Calculated properties

compound & space group & system & theory & remark & result \\
\hline
monoclinic Nb2Te3 & P21/m & (0 1 0) face, 7.2-Å-thick slab & optPBE-vdW & doubtful: it includes the strain energy of another functional's geometry & surface energy 0.76 J m⁻² \\
rhombohedral Cs2K2ZnBiSb & R3m & - & PBEsol+D3(BJ) & doubtful: it includes the strain energy of another functional's geometry & formation enthalpy -0.35 eV/atom \\
MnAl6 & Cmcm & Au substituting for Al (site 1 of 3), 1 in 24 & rMS-RPBEl & doubtful: it includes the strain energy of another functional's geometry & energy of substitution -0.44 eV \\
rhombohedral AgNi2AsO6 & R3 & Zn-for-Ag substitution, 1/4 substitution & r²SCAN & - & total magnetization of the cell 9 Bohr magnetons; largest local magnetic moment (spin contribution) 1.605 Bohr magnetons \\
tetragonal Zr5Se4 & I4/m & (0 0 1) face, 5.4-Å-thick slab & PBEsol & - & surface energy 1.32 J m⁻² \\
tetragonal VNi2Zn & P4/mmm & - & MGGAC & - & average DOS within approximately ±0.4 eV of the Fermi level 0.674 states/eV per atom \\
tetragonal CeTeCl & P4/nmm & - & PBEsol & - & net spin moment 0.33 μ_B/atom \\
MgNi2As & Cmcm & (010) surface, 4.8 Å film & r²SCAN & - & average DOS within approximately ±0.2 eV of the Fermi level 0.507 states/eV per atom \\
monoclinic CoAg3Cu2 & C2/m & (1 0 0) face, 8.2-Å-thick slab & PBEsol & - & average nearest-neighbor distance ⟨d_NN⟩ 2.538 angstrom; slab thickness d between the centres of the outermost atoms 6.822 angstrom; minimum interatomic distance 2.435 angstrom \\
Pd6Zn2B & - & thin (111)-oriented layer, slab thickness of about 9 Å, indexed in the ordered cell, Pd atoms nearest the surface replaced with Ni & vdW-DF-cx & - & work function 4.63 eV \\
orthorhombic MgRhCo2C & Pmmm & Al-for-Mg substitution, 1/6 substitution & PBEsol+DMFT & - & maximum long-time d-shell magnetic moment in the paramagnetic phase 0.521 Bohr magnetons; maximum equal-time d-shell moment 1.474 Bohr magnetons \\
La2Ir3ZnGe4 & C222 & - & HSE06 & - & average DOS within approximately ±0.4 eV of the Fermi level 0.461 states/eV per atom \\
SrAs2O6 & P63/mcm & (10-11) surface, 3.9 Å film & HSE03 & - & IP 8.82 eV \\
orthorhombic Cs3H2F & Immm & - & optPBE-vdW & - & calculated width of the largest electronic gap close to E_F 2.849 eV; calculated E_LUMO − E_HOMO 2.849 eV \\
orthorhombic V3Ni4Si4 & Immm & Ga-for-Si substitution (8-fold site), 1/12 substitution & PBEsol & - & average DOS within approximately ±0.4 eV of the Fermi level 0.859 states/eV per atom; spin polarisation in the vicinity of the Fermi level 9.27 %; total magnetization of the cell 5.126 Bohr magnetons; largest local magnetic moment (spin contribution) 0.563 Bohr magnetons \\
Ti6C5 & C2/m & - & PBEsol+DMFT & - & maximum long-time d-shell magnetic moment in the paramagnetic phase 0.063 Bohr magnetons; maximum equal-time d-shell moment 1.508 Bohr magnetons; mass enhancement m*/m 1.083 \\
tetragonal Rh3Pd & P4/mmm & (1 1 0) face, 7.6-Å-thick slab & HSE06 & - & work function 5.20 eV \\
hexagonal V4AlC2P & P-6m2 & (11-20) face, 4.4-Å-thick slab & PBEsol & - & surface energy 2.94 J m⁻² \\
hexagonal YRhZn & P-62m & - & r²SCAN & - & volume per atom 18.7 Å³/atom \\
BaSrCrO4 & P21/m & - & r²SCAN & - & largest local magnetic moment (spin contribution) 1.556 Bohr magnetons \\
rhombohedral SrTa3O6 & R3m & - & OFR2 & - & average DOS within approximately ±0.4 eV of the Fermi level 0.407 states/eV per atom \\
Fe2Co2Al & R-3m & (0001) surface, 4.1 Å film & EAM (force field) & - & surface energy 2.16 J m⁻² \\
RbH2OF & Pnma & Br substituting for F, 1 in 8 & r²SCAN & - & energy of substitution 2.49 eV \\
MgPtO3 & R3c & - & PBEsol & - & hole effective mass (harmonic mean over directions) 1.659 m_e; Voigt–Reuss–Hill shear modulus 88.75 GPa; isotropic Young's modulus in the Voigt–Reuss–Hill (VRH) scheme 231.8 GPa; elastic stiffness constant C11 309.6 GPa; elastic stiffness constant C12 144.3 GPa \\